According to OFR2, NbTe2 [Pa-3] (remark: doubtful: it includes the strain energy of another functional's geometry) has a total energy with respect to the C2/m structure of 397.5 meV per atom.
According to PET-OMat-S (machine-learned potential), cubic Si$_2$Sn [No. 225] has a total energy with respect to the C2/m structure of 406.9 meV per atom.
At the PBE0 level, PdSnSe4 [C2/m] (started as P-1) (remark: doubtful: it includes the strain energy of another functional's geometry) shows a total energy with respect to the C2/m structure of 0.02 meV per atom.
According to MACE-MPA-0 (machine-learned potential), hexagonal AsSb [No. 194] (remark: doubtful: it includes the strain energy of another functional's geometry) has a total energy with respect to the C2/m structure of 112.1 meV per atom.
At the WC level, rhombohedral CoRh [No. 166] (remark: doubtful: it includes the strain energy of another functional's geometry) shows a total energy with respect to the C2/m structure of 13.77 meV per atom.
According to SevenNet-l3i5 (machine-learned potential), GdO2 [Fm-3m] has a total energy with respect to the C2/m structure of 193.5 meV per atom.
At the SevenNet-0 (machine-learned potential) level, post-perovskite Ga$_2$O$_3$ shows a total energy with respect to the C2/m structure of 257.1 meV per atom.
According to MS2, monoclinic As$_2$Nb [No. 12] (starting from the C2 structure) (remark: doubtful: it includes the strain energy of another functional's geometry) has a total energy with respect to the C2/m structure of -0.04 meV per atom.